{"formula": "Ni₃PdB₂", "sg": "Fmm2", "xc": "HSE06", "theoretical band gap [eV]": 0.00}
{"formula": "Mg₂SeI₂", "sg": "P3̄m1", "case": "isolated sheet, layer count 2", "xc": "HSE06+D3", "theoretical band gap [eV]": 3.46}
{"formula": "K2PdTe2", "sg": "Immm", "xc": "LDA", "theoretical band gap [eV]": 0.41}
{"formula": "(101̄0) Cu₂Pt₃ surface", "sg": "P3̄m1", "case": "7.0 Å thin film", "xc": "HISS", "theoretical band gap [eV]": 0.00}
{"formula": "Ca2Ag", "sg": "I4/mmm", "case": "(100) surface, 7.3 Å film", "xc": "HSE06", "theoretical band gap [eV]": 0.00}
{"formula": "PtSnS4", "sg": "C2/m", "xc": "HSE06+D3(BJ)", "theoretical band gap [eV]": 1.79}
{"formula": "V₂MgO₆", "sg": "C2/c", "xc": "PBEsol", "theoretical band gap [eV]": 2.90}
{"formula": "MgBaAsF", "case": "(100) surface slab, roughly 11 angstroms thick, using the ordered phase's crystallographic axes, outermost arsenic atoms replaced by phosphorus", "xc": "HISS", "theoretical band gap [eV]": 2.16}
{"formula": "(001) ZrCdF₆ surface", "sg": "Fm3̄m", "case": "4.2 Å thin film", "xc": "HSE06", "theoretical band gap [eV]": 6.58}
{"formula": "AlFe₃Si₂", "sg": "P6/mmm", "xc": "HISS", "theoretical band gap [eV]": 0.00}
{"formula": "(112̄0) ordered Zr₀.₅Ti₀.₅As surface", "sg": "R3m", "case": "7.3 Å thin film", "xc": "PBEsol+DMFT", "theoretical band gap [eV]": 0.00}
{"formula": "AlNi₄Nb", "sg": "F4̄3m", "xc": "PBEsol", "theoretical band gap [eV]": 0.00}
{"formula": "PdRu₄Si₅", "sg": "P4/mmm", "xc": "PBEsol", "theoretical band gap [eV]": 0.00}
{"formula": "PdTiSi", "sg": "Pnma", "xc": "HSE06", "theoretical band gap [eV]": 0.00}
{"formula": "Hg₄MgS₄Se", "sg": "Imm2", "xc": "M06-2X", "theoretical band gap [eV]": 2.98}
{"formula": "(100) CoBaTe₂O₈ surface", "sg": "C2/m", "case": "8.4 Å thin film", "xc": "HISS", "theoretical band gap [eV]": 3.15}
{"formula": "(001) HfTlS₂Cl surface", "sg": "P2₁/m", "case": "8.4 Å thin film", "xc": "HSE06", "theoretical band gap [eV]": 2.51}
{"formula": "(001) SnRu₆Hf₅ surface", "sg": "Immm", "case": "13.6 Å thin film", "xc": "HSE06", "theoretical band gap [eV]": 0.00}
{"formula": "AlLiKCsH₆", "sg": "F4̄3m", "xc": "HSE06", "theoretical band gap [eV]": 3.24}
{"formula": "CaHfO3", "sg": "R-3", "case": "(11-20) surface, 11.0 Å film", "xc": "HISS", "theoretical band gap [eV]": 6.05}
{"formula": "AlTa₃", "sg": "Cmcm", "measured": "AlTa3 (phase not stated): band gap = 0 eV (metallic, no gap)", "xc": "HISS+SOC", "theoretical band gap [eV]": 0.00}
{"formula": "Pt2SSe2Te", "sg": "P21", "case": "sheet, 2 layers", "xc": "rVV10", "theoretical band gap [eV]": 1.00}
{"formula": "(100) CuYS₂ surface", "sg": "Pnma", "case": "19.9 Å thin film", "xc": "HSE06", "theoretical band gap [eV]": 2.77}
{"formula": "beta-ZrBaF₆", "xc": "Hartree-Fock", "theoretical band gap [eV]": 19.18}
{"formula": "Fr2NaAlCl6", "sg": "Fm-3m", "case": "(110) surface, 7.3 Å film", "xc": "sX-LDA", "theoretical band gap [eV]": 4.69}
{"formula": "VCsSSe₂", "sg": "P1̄", "xc": "HSE06", "theoretical band gap [eV]": 1.00}
{"formula": "Li₈SO₃", "sg": "Pm3̄m", "xc": "AM05", "theoretical band gap [eV]": 3.26}
{"formula": "AgCsBr₂", "sg": "P4/nmm", "xc": "HSE06", "theoretical band gap [eV]": 3.00}
{"formula": "(101̄0) Fe₃La₂ surface", "sg": "P3̄m1", "case": "7.0 Å thin film", "xc": "PBEsol", "theoretical band gap [eV]": 0.00}
{"formula": "(010) Pb₅SSe₃Te surface", "sg": "Cm", "case": "6.5 Å thin film", "xc": "r2SCAN", "theoretical band gap [eV]": 0.84}
{"formula": "NbCoNiAl", "sg": "F-43m", "case": "(110) surface, 10.4 Å film", "xc": "HSE06", "theoretical band gap [eV]": 0.00}
{"formula": "ordered Sn₀.₇₅Ge₀.₂₅O₂", "sg": "Immm", "xc": "HSEsol", "theoretical band gap [eV]": 2.84}